We ran hybrid DFT (HSE06) on Fe$_{\mathrm{Ga}}$-H$_{\mathrm{i}}$ in GaN (charge +1, spin 5/2, about C3v symmetry, nucleus: Fe with 4 N at 1.91 to 2.21 Å, 1 H at 2.04 Å and 3 Ga at 2.65 Å, part of the defect and with the most spin) (remark: transition-metal guests' couplings missed their lab check; the orbital term is left out, and may be large) and found that its isotropic hyperfine constant a of iron-57 is -7.29 MHz and its anisotropic ⁵⁷Fe hyperfine coupling constant b (A∥ = a + 2b) is -0.32 MHz.

When the point defect Fe$_{\mathrm{Si}}$ in sinoite (Si$_{2}$N$_{2}$O) (charge +1, spin 3/2, about C1 symmetry, nucleus: Fe with 1 O at 1.74 Å and 3 N at 1.79 to 1.80 Å, part of the defect and with the most spin) is calculated with r²SCAN on HSE06 geometries (remark: transition-metal guests' couplings missed their lab check; the ground state is unsure; the orbital term is left out, and may be large), the isotropic hyperfine constant a of iron-57 is -10.6 MHz and the anisotropic ⁵⁷Fe hyperfine coupling constant b (A∥ = a + 2b) is -2.49 MHz.